Simulation summary

We ran SevenNet-l3i5+D3(BJ) (machine-learned potential) on strontium aluminate (SrAl2O4) (space group Ama2) (remark: without LO-TO splitting) and found that its highest zone-center phonon is 903 cm-1.
We ran HSE06+D3(BJ) on C16H6N4O4 (space group P21) (at 4.5 GPa) (remark: without LO-TO splitting) and found that its highest zone-center phonon is 3372 cm-1.
When Cs2CeBr6 (space group P-3m1) is calculated with DFT-PBEsol (remark: without LO-TO splitting), the highest zone-center phonon is 199 cm-1.
We ran r2SCAN+D3(BJ) on C9H8BrNO (space group P-1) (at p = 8 GPa) (remark: without LO-TO splitting) and found that its highest zone-center phonon is 3274 cm-1.